First-principles data

one molecule of NO on a suspended single-layer h-BN nanosheet with a V6 pore (one hexagon removed) whose 6 edge atoms are each decorated with one H | rev-vdW-DF2 on r²SCAN+rVV10 geometries (remark: r2SCAN+rVV10 missed its lab check on the few such cases measured; the molecule can also react with the sheet; partly strain, at r2SCAN+rVV10's lattice constant) | transition-state energy ETS for crossing the membrane, relative to the free gas 1.08 eV | energy barrier Eb for crossing the membrane from the physisorption well 1.20 eV